Simulation summary

| Crystal | Space group | System | Method | Remark | Result |
|---|---|---|---|---|---|
| VTi<sub>2</sub>ZrN<sub>4</sub> | R-3m | C<sub>N</sub> (next to 3 Ti and 3 Zr), 1 in 16 | PET-OMat-S (machine-learned potential) | - | substitution energy 1.7 eV |
| NaCl-type MgSe | - | Be<sub>Mg</sub>, 1 in 27 | PBEsol | - | substitution energy 2.2 eV |
| ZnCd<sub>3</sub>Mg<sub>2</sub>S<sub>6</sub> | P3m1 | - | r2SCAN | - | lattice constant a 4.050 Å; lattice constant c 19.85 Å |
| PdPt<sub>2</sub>LaSi<sub>2</sub> | C2/m | Au<sub>Pt</sub>, 1 in 8 | PBEsol | - | substitution energy 1.2 eV |
| (0 1 0) ordered InP<sub>0.5</sub>As<sub>0.5</sub> surface | Pmc2<sub>1</sub> | 7.3 Å film | PBEsol | - | calculated band gap 0.9 eV |
| Nb2CSe2 | P-3m1 | - | rVV10 | - | volume 18 Å³ per atom |
| PtTl<sub>2</sub>Cl<sub>4</sub>Br<sub>2</sub> | I4/mmm | - | PBEsol | - | volume 27 Å³ per atom |
| Au5Zn2Ga2 | C2/m | (110) surface, 7.8 Å film | HSE06 | - | work function 4.7 eV |
| (1 0 0) PdTa<sub>3</sub> surface | Cmmm | 8.6 Å film | r2SCAN | - | mean distance to the nearest neighbour 2.714 Å; distance between the film's outermost nuclei 7.060 Å; shortest distance between two atoms 2.651 Å |
| Sc<sub>6</sub>Mg<sub>2</sub>C | Fm-3m | B<sub>C</sub>, 1 in 4 | PBEsol | - | density of states within about 0.4 eV of the Fermi level 1.194 states/eV per atom |
| In<sub>2</sub>Ag<sub>2</sub>MgBa | C2/m | - | r2SCAN | - | density of states within about 0.4 eV of the Fermi level 0.476 states/eV per atom |
| (11-20) Pt<sub>2</sub>LaSrAs<sub>2</sub> surface | P-3m1 | 6.4 Å film | r2SCAN | - | density of states within about 0.2 eV of the Fermi level 0.861 states/eV per atom |
| FeCr2Se4 | C2/m | - | r2SCAN | - | volume 20 Å³ per atom |
| TaZrC<sub>2</sub> | P3m1 | Pb<sub>Ta</sub> (site 2 of 3), 1 in 9 | BLYP | doubtful: it includes the strain energy of another functional's geometry | substitution energy 7.9 eV |
| ZrAgScSe<sub>4</sub> | Imma | neutral V<sub>Sc</sub>, 28-atom cell, from the pure elements | AM05 | doubtful: it includes the strain energy of another functional's geometry | formation energy 6.4 eV |
| NiSn3 | P63/m | (10-10) surface, 12.2 Å film | BLYP | - | work function 3.9 eV |
| Pt<sub>4</sub>Se<sub>3</sub>SO<sub>16</sub> | Imm2 | - | r2SCAN+D3(BJ) | - | mean electron effective mass 0.54 electron masses |
| Zn<sub>5</sub>Cd<sub>3</sub>Se<sub>4</sub>Te<sub>4</sub> | Cm | Li<sub>Cd</sub> (site 1 of 3), 1 in 9 | r2SCAN | - | lattice constant a 7.343 Å; lattice constant b 4.242 Å; lattice constant c 28.43 Å; mean distance from the doped site to its 4 nearest neighbours 2.605 Å; change in volume per atom -1.228 % |
| Au<sub>2</sub>Sr<sub>2</sub>PAs | P-6m2 | neutral Au<sub>As</sub>, 24-atom cell, from the pure elements | PBEsol | - | formation energy 1.3 eV |
| (1 0 0) CuFrF<sub>3</sub> surface | I4/mcm | 9.9 Å film | r2SCAN | doubtful | work function 5.8 eV |
| AlPd | P2<sub>1</sub>3 | vanadium on the Pd site, 6.25% V | r2SCAN | - | density of states within about 0.4 eV of the Fermi level 0.265 states/eV per atom; spin polarisation near the Fermi level 15.04 %; net spin moment of the cell 3.001 μB; largest spin moment on one atom 2.377 μB |
| NaAl2TaO6 | R-3 | - | SevenNet-0 (machine-learned potential) | - | volume 11 Å³ per atom |
| ordered Sn<sub>0.75</sub>Ge<sub>0.25</sub>Se | Cmc2<sub>1</sub> | - | r2SCAN+rVV10 | - | hole mass (harmonic mean over directions) 0.425 m_e; energy of mixing from SnSe and GeSe in the Pnma structure 4.110 meV/atom |
| Li2ClBr | P-4m2 | Te substituting for Br, 1 in 8 | DD-PBE0 | - | calculated widest gap near the Fermi level 3.233 eV; calculated gap between filled and empty levels 2.646 eV; net spin moment of the cell 1 μB; largest spin moment on one atom 0.572 μB |
| Ga<sub>2</sub>Mg<sub>6</sub>N | Fm-3m | - | PET-OMAD-S (machine-learned potential) | - | bulk modulus 55 GPa |
| RuTa<sub>5</sub> | C2/m | - | r2SCAN+rVV10 | - | density of states within about 0.2 eV of the Fermi level 0.672 states/eV per atom |
| Ga<sub>3</sub>InP<sub>3</sub>Sb | Pm | - | GAM | - | formation energy -0.2 eV per atom |
| (11-20) AlAg<sub>3</sub> surface | P-6m2 | 5.8 Å film | PBEsol | - | surface energy 1.2 J/m² |
| CuPt<sub>5</sub> | Pm | - | PBEsol | - | density of states within about 0.4 eV of the Fermi level 1.364 states/eV per atom |
| Pd<sub>3</sub>Rh<sub>3</sub>ScY<sub>5</sub> | Imm2 | - | PET-MAD-S 1.6 (machine-learned potential) | - | formation energy -0.9 eV per atom |
| W<sub>3</sub>TaSSe<sub>7</sub> | Pm | neutral V<sub>Se</sub> (site 1 of 7), 24-atom cell, from the pure elements | HSE06 | doubtful: it includes the strain energy of another functional's geometry | formation energy 3.4 eV |
| (1 0 0) BiAuCaSe<sub>3</sub> surface | P2<sub>1</sub>/m | 15.1 Å film | HSEsol | - | calculated band gap 1.1 eV |